First-principles data

crystal & case & functional & remark & initial-state Zn 1s binding-energy shift (relative to its element's mean in the defect-free film) [eV] & initial-state Zn 1s binding-energy shift (relative to the same atom without the defect) [eV] \\
\hline
a-InGaZnO$_4$ cooled at a rate of 3 × 10¹² K/s & Zn atom (bonded to 5 O; to 4 O without the defect; 2.85 Å from the defect) at interstitial H (charge -1; as a hydroxyl; nearest metals Ga at 2.4 Å, Ga at 2.5 Å, Zn at 2.5 Å, Ga at 2.6 Å and In at 2.7 Å) & r2SCAN & not checked against measurements; a learned potential made the glass; metals trap two of the electrons, and in HSE06 such forms are almost never as stable as charge +1; includes a lasting rearrangement of the glass; without the cell's charged background, about 0.2 eV higher per unit of positive charge; with the core hole its sign may differ & -0.03 & -0.01 \\